An In atom (with a share of the trapped electrons; neighbours O at 2.14, 2.22 and 2.29 Å; nearest metal In at 2.98 Å; 1.41 Å from the defect) at an O vacancy (charge 0; the missing O was bonded to 2 In and 1 Ga; nearest metals In at 1.4 Å, In at 2.3 Å, Ga at 2.4 Å, In at 3.1 Å and Zn at 3.2 Å) in amorphous InGaZnO₄ quenched at 3 K/ps was studied in r²SCAN (remark: not checked against measurements; a learned potential made the glass; with the core hole its sign may differ), where its initial-state indium 1s core-electron binding energy minus its mean value in the film without defects equals 0.39 eV and its initial-state chemical shift of the In 1s XPS binding energy from the same atom's defect-free value equals -0.04 eV.